r2SCAN gives KTlSeS (Ima2) (+1.5% uniaxial strain along [010]) a V/N of 28.3 Å3/atom.